{"compound": "substitutional C_Si at the coincidence-site interface of C54-structure TiSi2(001) with TiN(111) terminated by N", "system": "interfacial area of 1.38 nm² per solute, 7:19 surface-cell matching, rotated 4.2°, strains of -3.1% and -3.6% applied to TiN, a the shortest and c the longest lattice axis", "method": "DFT (r2SCAN)", "remark": "not checked against measurements; an idealized interface, with no sites tried inside the TiN; the host has moments that may be an artifact; the conductor would break within itself first; the fracture surfaces are metastable", "free-surface segregation energy from its most stable form, off the lattice sites beside an empty Si site, in bulk TiSi2 (negative if bound) (solute on the TiSi2 fracture surface) [eV]": -3.10}